Q: What does r²SCAN+U give for Ba2MnO3 [C2/c]?
A: The calculated least direct gap is 2.78 eV and the calculated band gap with spin-orbit coupling is 2.74 eV.

Task: estimate the DFT (r2SCAN) result for CaY2ZrO6 [R3].
Answer: volume 14.0 Å³ per atom

Q: What does DFT (r2SCAN) give for V4N3 [Pbam]?
A: The density is 6.16 g/cm³, the energy above competing phases is 150 meV/atom, the cohesive energy is 5.82 eV/atom and the states at Fermi level is 0.32 per eV per atom.

Q: What does r²SCAN+DMFT at 600 K give for K3BaNb4O12 [Im-3m] (double counting: following, bands: r2scan, kelvin: 600)?
A: The magnetic ions' share of the states at the poorer edge of the gap by DMFT, taken as 0 if there is no gap or a wide band sets it is 0.00 %.

Q: What does r²SCAN+U give for LaMnRhO4 [P4/nmm]?
A: The density is 6.72 g/cm³, the energy above competing phases is 228 meV/atom and the states at Fermi level is 0.24 per eV per atom.

Task: estimate the DFT (r2SCAN) result for Ba2SrSeO6 [Fm-3m].
Answer: volume 14.7 Å³ per atom

Q: What does DFT (r2SCAN) give for Al3Sn2F17 [C2/c]?
A: The density is 3.53 g/cm³, the energy above competing phases is 41 meV/atom and the cohesive energy is 4.73 eV/atom.

Q: What does DFT (r2SCAN) give for AlHfVO6 [P2_12_12_1]?
A: The density is 6.62 g/cm³, the energy above competing phases is 68 meV/atom and the cohesive energy is 6.62 eV/atom.

Task: estimate the DFT (r2SCAN) result for Hf4NiB [Pc].
Answer: density 12.62 g/cm³, energy above competing phases 70 meV/atom, cohesive energy 6.41 eV/atom and states at Fermi level 0.67 per eV per atom

Q: What does r²SCAN+U+rVV10 give for CoCO3F [P-1]?
A: The formation energy is -1.55 eV per atom.

Task: estimate the DFT (r2SCAN) result for Au2RuO6 [Ccce].
Answer: density 7.84 g/cm³, energy above competing phases 174 meV/atom and cohesive energy 3.66 eV/atom

Measurements on Mn2TiO4 (phase not stated) find a formation enthalpy of -1750 kJ/mol (298 K).
Task: estimate the r²SCAN+U result for Mn2TiO4 [Imma].
Answer: formation energy -2.57 eV per atom

Q: What does DFT (r2SCAN) give for Gd3In5O12 [Ia-3d]?
A: The bulk modulus is 141 GPa.

Task: estimate the r²SCAN+U result for MgScGaO4 [P2/c].
Answer: formation energy -2.97 eV per atom

Task: estimate the r²SCAN+U result for Cu2ZnMn(AsO4)2 [C2/m].
Answer: largest atomic moment 4.23 μB, magnetisation 0.00 T and lead of parallel spins over the best other order -2.5 meV per magnetic atom

Q: What does DFT (r2SCAN) give for MgInZrN3 [Pmma]?
A: The density is 6.37 g/cm³, the energy above competing phases is 75 meV/atom and the cohesive energy is 5.06 eV/atom.

Task: estimate the DFT (r2SCAN) result for Mn3Pd [P63/mmc].
Answer: largest atomic moment 4.02 μB, magnetisation 0.73 T, size of the spin polarisation at Fermi level 30 % and lead of parallel spins over the best other order -183 meV per magnetic atom

Task: estimate the rev-vdW-DF2 result for K2Sn2Se3 [P213].
Answer: volume 30.9 Å³ per atom

Task: estimate the DFT (r2SCAN) result for MnZrNbN2 [P4/nmm].
Answer: largest atomic moment 2.72 μB, magnetisation 0.00 T, size of the spin polarisation at Fermi level 0.00 % and lead of parallel spins over the best other order -136 meV per magnetic atom

As measured, FeS2 (pyrite, Pa-3) has a shear modulus of 132.5 GPa (isotropic polycrystalline average) and a Young's modulus of 286.8 GPa (298 K, average value).
Task: estimate the r²SCAN+rVV10 result for FeS2 [I-42d].
Answer: shear modulus 11 GPa and Young's modulus 28 GPa

Task: estimate the hybrid DFT (HSE06) result for CaBe2P2 [P-3m1].
Answer: calculated band gap 1.38 eV

Q: What does r²SCAN+rVV10 give for Mn2TeCl2 [I-4m2]?
A: The largest atomic moment is 4.20 μB, the magnetisation is 0.00 T and the lead of parallel spins over the best other order is -96 meV per magnetic atom.

Q: What does r²SCANh give for GaTi2SbO8 [P2/c]?
A: The volume is 10.4 Å³ per atom.

Q: What does DFT (r2SCAN) give for a NbV5In2(112) slab [P-4m2]?
A: The surface energy is 1.92 J/m².

Task: estimate the hybrid DFT (HSE06) result for RbTlI2Br2 [Pnna].
Answer: volume 46.7 Å³ per atom

Task: estimate the r²SCAN+rVV10 result for a VSCl(100) slab [F-43m].
Answer: surface energy 0.48 J/m²

Task: estimate the DFT (r2SCAN) result for Sc2InN2 [I4/mmm].
Answer: density 5.30 g/cm³, energy above competing phases 255 meV/atom, cohesive energy 5.50 eV/atom and states at Fermi level 0.14 per eV per atom

Task: estimate the r²SCAN+rVV10 result for AgZn2InSe3S [P1].
Answer: calculated band gap 0.97 eV

Task: estimate the r²SCAN+rVV10 result for Mn3AlAs3 [C2221].
Answer: volume 20.8 Å³ per atom

Task: estimate the DFT (r2SCAN) result for Ni2ScS4 [C2/m].
Answer: largest atomic moment 1.14 μB, magnetisation 0.00 T, size of the spin polarisation at Fermi level 0.00 % and lead of parallel spins over the best other order -9 meV per magnetic atom

Q: What does the RPA on a reaction (on r²SCAN's orbitals, with some energies from r²SCAN+rVV10) give for Sb2Si3S6 [I-43m] (reaction: release_S) (remark: from its rivals)?
A: The energy to give off solid S by the RPA is 1.17 eV per S atom.

Task: estimate the DFT (r2SCAN) result for In3Ge2 [P-3].
Answer: density 6.45 g/cm³, cohesive energy 2.95 eV/atom and states at Fermi level 0.27 per eV per atom